Compound & Symmetry & System & Method & Remark & Result \\
\hline
orthorhombic Ga1 Ni1 Yb1(001) slab & Pnma & 14.7 Å thick layer & HSEsol & - & computed E$_{gap}$ 0.00 eV \\
trigonal Ba1 H6 Mg1 Sr1 & P3m1 & - & PET-OMAD-S+D3(BJ) (machine-learned potential) & - & volume per atom 12.1 A^3/atom \\
tetragonal Cd2 S1 Se1(110) slab & I4$_{1}$/amd & 3.9 Å thick layer & HSE06 & doubtful: this k-mesh is coarse for a metal & ionization potential (IP) 5.85 eV \\
monoclinic Al1 Ga1 In1 N4 Sc1 & Pm & - & r2SCAN & - & lattice parameter a 5.422 Å; lattice constant b 3.325 Å; c lattice constant 5.722 Å \\
orthorhombic Cd1 O2 Zn1(010) slab & Cmc2$_{1}$ & 12.6 Å thick layer & PBEsol & - & surface energy σ 1.11 J/m^2 \\
tetragonal Pt1 Rh1 Sc1 Sn1(100) slab & I$\bar{4}$m2 & 8.4 Å thick layer & HSE06 & - & E$_{vac}$ − E$_{F}$ 4.03 eV \\
La2Pd4InAl & P-3m1 & (10-10) surface, 7.8 Å film & PBEsol & - & computed E$_{gap}$ 0.00 eV \\
Sc3Pt2Ag3 & P-62m & - & r2SCAN & - & volume per atom 18.9 A^3/atom \\
Ba2PtSi & R3m & neutral Si vacancy, 28-atom cell, from the pure elements & PBEsol & - & defect formation energy 1.63 eV \\
tetragonal Al5 Co1 Pd4 & P4/mmm & - & r2SCAN & - & volume per atom 13.7 A^3/atom \\
monoclinic B4 Ti3 V1 & Cm & - & MACE-MPA-0 (machine-learned potential) & - & formation energy per atom -0.87 eV atom⁻¹ \\
hexagonal C1 S1 Sc2 & P6$_{3}$/mmc & - & r2SCAN & - & DOS near E$_{F}$ (about ±0.2 eV) 0.025 states/eV per atom \\
orthorhombic Hf1 Mo14 V1 & Cmmm & neutral missing Mo atom (site 6 of 6), 32-site supercell, all Δμ = 0 relative to the elemental phases & HSE06 & doubtful: it includes the strain energy of another functional's geometry & defect formation energy 3.71 eV \\
tetragonal Cd4 Hg1 O5(001) slab & I4/m & 4.7 Å thick layer & SevenNet-0 (machine-learned potential) & - & surface energy σ 0.49 J/m^2 \\
tetragonal Bi4 Rh1 & P4/nbm & - & MACE-MPA-0 (machine-learned potential) & - & bulk modulus B$_{0}$ 56 GPa \\
triclinic Ca1 O5 Pb1 Ti1 & P$\bar{1}$ & - & LDA+U & - & direction-averaged hole mass m$_{h}$ (harmonic mean) 1.879 m0 \\